DFT results

According to rev-vdW-DF2//r2SCAN+rVV10, MoO2Cl2 adsorbed on a full inhibitor layer of ethanol (bound by EtOH + OH* → C2H5O* + H2O; 5.9 per nm²), less one molecule per cell, on a-HfO₂ slab with 6.7 surface OH per nm² (in-plane cell area 1.19 nm²) (remark: not checked against measurements; one patch of a glass that a learned potential made) has a non-dissociative adsorption energy (negative if bound) of -0.80 eV.
According to optB88-vdW//r2SCAN+rVV10, H2 adsorbed on a full inhibitor layer of ethanethiol (bound by EtSH → C2H5S* + ½ H2; 6.1 per nm²) on bare W(110) (1.48 nm² cell) (remark: r2SCAN+rVV10 missed its lab check on layers' densities and losses) has a non-dissociative adsorption energy (negative if bound) of -0.06 eV.
At the ωB97M-V//r2SCAN+rVV10 level, dicarbonyl(methylcyclopentadienyl)(nitrosyl)molybdenum adsorbed on a full inhibitor layer of bis(dimethylamino)dimethylsilane (bound by SiMe2(NMe2)2 + H* → SiC4H12N* + C2H7N; 2.1 per nm²), less one molecule per cell, on a-SiO₂ slab with 4.1 surface OH per nm² (in-plane cell area 1.45 nm²) (remark: not checked against measurements; one patch of a glass that a learned potential made; the reference layer relaxed to a lower form; the slab has a lower form) shows a non-dissociative adsorption energy (negative if bound) of -0.88 eV.
At the optB88-vdW//r2SCAN+rVV10 level, MoCl5 adsorbed on a full inhibitor layer of 1,3-diisopropylimidazol-2-ylidene (bound by IiPr → C9H15N2* + ½ H2; 1.7 per nm²), less one molecule per cell, on clean TiN(100) surface (in-plane cell area 1.78 nm²) (remark: not checked against measurements; its electronic state is in doubt) shows a non-dissociative adsorption energy (negative if bound) of -6.10 eV.